DFT results

MACE-MPA-0 (machine-learned potential) run on fluorite iridium oxide (Fm-3m) finished: energy relative to the Pa-3 structure = 282.4 meV/atom
LDA (VWN) run on 1T-manganese ditelluride (P-3m1) (remark: doubtful: it includes the strain energy of another functional's geometry) finished: energy relative to the Pa-3 structure = -87.38 meV/atom
rSCAN run on platinum dibismuthide (P-3m1), initial structure: C2/m (remark: doubtful: it includes the strain energy of another functional's geometry) finished: energy relative to the Pa-3 structure = 32.99 meV/atom